DFT results

Ba2Au3Zn (space group Fmmm) was studied in r²SCAN, where its volume equals 28 Å³/atom.